Compound, Symmetry, System, Theory, Average volume per atom [Å³ per atom]
CaK2Se2, #164, biaxially strained by +1.6% in the (10-10) plane, HSE, 32.5